a-InGaZnO4, Ga atom (bonded to 5 O; 3.99 Å from the defect) at interstitial H (charge -1; as H on metal; nearest metals Zn at 1.7 Å, In at 1.9 Å, Zn at 2.4 Å, In at 3.1 Å and Ga at 3.5 Å) / LAK on r²SCAN geometries (remark: such values missed their lab check; a learned potential made the glass; usually not the lowest form at this charge) / ⁷¹Ga QCC (C_Q): -27.0 MHz